Calculated properties

Formula  Space group  Case  Method  Result
ErPt2 Laves phase  -  (331) surface  DFT-r2SCAN  surface energy 1.64 J/m²
Cs4MgSb2  R-3m  -  r2SCAN+rVV10  formation energy -0.56 eV per atom
Cs2Au3  Immm  -  r2SCAN+rVV10  formation energy -0.32 eV per atom
Gd2Te2O7  Fd-3m  -  DFT-HSE06  computed least direct gap 2.29 eV; computed band gap with spin-orbit coupling 2.03 eV